* InGaZnO4 with an amorphous structure, O atom (bonded to 2 In and 1 Ga; 3.69 Å from the defect) at an O vacancy holding one H (charge -1; as H on metal; the missing O was bonded to 2 In, 1 Ga and 1 Zn; nearest metals In at 1.6 Å, In at 2.0 Å, Zn at 2.2 Å, Ga at 3.3 Å and Ga at 3.4 Å): LAK on r2SCAN geometries (remark: such values missed their lab check; a learned potential made the glass; metals trap two of the electrons, and in HSE06 such forms are almost never as stable as charge +1; the sign means little, as η is near 1) ¹⁷O C_Q -3.68 MHz